DFT results

Formula & Symmetry & System & Method & Remark & Result \\
\hline
Mg$_{6}$SSe$_{5}$ & Cm & - & PET-MAD-S 1.6 (machine-learned potential) & - & E$_{form}$ -1.51 eV per atom \\
HfMoCN & P$\bar{3}$m1 & SL with (m, n) = (2, 2) & optB88-vdW & - & electronic density of states near the Fermi level (within about 0.4 eV) 0.577 states/eV per atom \\
LiScSe$_{2}$ & P$\bar{6}$m2 & - & PBEsol & - & hole effective mass m$_{h}$* harmonically averaged over directions 0.579 m₀ \\
Cd$_{2}$AsI & - & two-dimensional structure, bilayer, 0° twist, I atop As & PBE+D3(BJ) & doubtful & E$_{vac}$ − E$_{CBM}$ 3.99 eV \\
WSeTe & - & two-dimensional structure, bilayer, 180° twist, Se on top of Te & LDA & doubtful & E$_{vac}$ − E$_{VBM}$ 4.16 eV \\
ordered Hf$_{0.5}$Ti$_{0.5}$O$_{2}$ & P2/c & SL with (m, n) = (2, 2) & LDA & - & mean separation ⟨d⟩ between titanium and its 6 closest neighbors 1.952 Å; mean separation ⟨d⟩ between hafnium and its 6 closest neighbors 2.044 Å \\
ordered AlTe$_{0.5}$Se$_{0.5}$ & - & two-dimensional structure, bilayer, 0° twist, Se atop Al & PBEsol+D3(BJ) & doubtful & E$_{vac}$ − E$_{CBM}$ 3.88 eV \\
VS2 & - & sheet, two layers, turned 180°, S over V & PBE+D3(BJ) & - & length of lattice vector a 3.136 Å; average nearest-neighbor distance 2.343 Å; out-of-plane distance between the outermost atoms 8.841 Å; vertical separation of the two layer centers 5.855 Å \\